{"formula": "2×1-reconstructed Si(001), otherwise H-terminated", "case": "reaction Cl* + H* → HCl(g) (recombinative desorption) at neighbouring atoms of two dimers in one row (Si-Cl and Ge-H), 2.36 nm² surface cell", "xc": "HSE06-D3(BJ)//r²SCAN+rVV10 with a CCSD(T) cluster correction", "remark": "not checked against measurements", "reaction energy to the adsorbed products, before desorption [eV]": 2.75}
{"formula": "Sn(NMe2)4 adsorbed on bare Co(0001)", "case": "molecularly adsorbed at 0.68 per nm²", "xc": "vdW-DF2", "remark": "the same calculation in r2SCAN+rVV10 missed its lab check; at best metastable, as a reacted form is lower in r2SCAN+rVV10", "energy of adsorption, negative when adsorption is favorable [eV]": -0.99}
{"formula": "CF4 on β-Si3N4(0001) with 6.0 F and 6.0 NH per nm²", "case": "molecularly adsorbed at 0.67 per nm²", "xc": "r²SCAN+rVV10", "remark": "not checked against measurements", "energy of adsorption, negative when adsorption is favorable [eV]": -0.28}
{"formula": "isolated system of one neutral aluminum atom and one neutral rhodium atom", "case": "lowest electronic state found, relative to the separated-atom limit", "xc": "scalar-relativistic r²SCAN", "remark": "not checked against measurements", "pair potential V(r) at r = 1.8 Å [eV]": -1.646, "pair potential V(r) at r = 2 Å [eV]": -2.858}